Calculated properties

[rev-vdW-DF2] pristine (111) face of Cu2O, ordered monolayer of the carboxylic acid C12H24O3 (R-COOH → RCOO* + H*, R = 11-hydroxyundecyl, H* on a surface anion), 4.84 molecules per nm², 3 per cell (remark: not checked against measurements; a non-stoichiometric surface may be more stable; not every molecule is bonded to the surface; protons moved, so the layer isn't quite the equation's product; includes a rearrangement of the surface): per-molecule reaction energy ΔE_r (from the uncoated surface and gaseous reactant, ΔE_r < 0 favorable) = -2.26 eV, ΔE_rxn per unit area (vs uncoated surface + gas, negative if exothermic) = -10.9 eV/nm²